When Si: the Si(001) surface with 1 Ge and 3 O added, and 1 Si removed, structure c1e753 is calculated with r2SCAN meta-GGA, the E − E$_{initial}$ is -0.97 eV.
When HfO2: monoclinic HfO2 with 3 H added, in charge state +1, structure 283c1d is calculated with PBEsol, the E − E$_{initial}$ is -1.20 eV.